P-4m2 InGaAs2(100) [zincblende (110)] on Pnma LaYO3(100), fit 2
functional: r²SCAN+rVV10 with HSE06 band edges
valence-band offset (InGaAs<sub>2</sub> minus LaYO<sub>3</sub>): 2.77 eV
conduction-band offset (InGaAs<sub>2</sub> minus LaYO<sub>3</sub>): -3.03 eV

Pca21 PtGeSe(100) on Fd-3m Si(100), fit 2
functional: r²SCAN+rVV10 with HSE06 band edges
valence-band offset (PtGeSe minus Si): -0.351 eV
conduction-band offset (PtGeSe minus Si): -0.569 eV

Fm-3m LiCl(100) on P-3m1 HfS2(0001)
functional: r²SCAN+rVV10 with HSE06 band edges
valence-band offset (LiCl minus HfS<sub>2</sub>): -1.10 eV
conduction-band offset (LiCl minus HfS<sub>2</sub>): 4.94 eV

Fm-3m MgS(100) on F-43m InP(100)
functional: r²SCAN+rVV10 with HSE06 band edges
valence-band offset (MgS minus InP): -1.54 eV
conduction-band offset (MgS minus InP): 0.911 eV

tetragonal magnesium fluoride (110)/monoclinic niobium pentoxide (100) heterojunction
functional: r²SCAN+rVV10 with HSE06 band edges
valence-band offset (MgF<sub>2</sub> minus Nb<sub>2</sub>O<sub>5</sub>): -2.08 eV
conduction-band offset (MgF<sub>2</sub> minus Nb<sub>2</sub>O<sub>5</sub>): 3.45 eV

tetragonal Cu<sub>2</sub>HgGeS<sub>4</sub>(110)/cubic aluminum antimonide (110) heterojunction
functional: r²SCAN+rVV10 with HSE06 band edges
valence-band offset (Cu<sub>2</sub>HgGeS<sub>4</sub> minus AlSb): -0.0844 eV
conduction-band offset (Cu<sub>2</sub>HgGeS<sub>4</sub> minus AlSb): -0.555 eV

P21/c BaO2H2(001) on I-42d CuInS2(101)
functional: r²SCAN+rVV10 with HSE06 band edges
valence-band offset (BaO<sub>2</sub>H<sub>2</sub> minus CuInS<sub>2</sub>): -1.70 eV
conduction-band offset (BaO<sub>2</sub>H<sub>2</sub> minus CuInS<sub>2</sub>): 3.59 eV

zinc-blende beryllium telluride (111)B/α-BaCu<sub>2</sub>S<sub>2</sub>(101) heterojunction
functional: r²SCAN+rVV10 with HSE06 band edges
valence-band offset (BeTe minus BaCu<sub>2</sub>S<sub>2</sub>): -0.00308 eV
conduction-band offset (BeTe minus BaCu<sub>2</sub>S<sub>2</sub>): 0.349 eV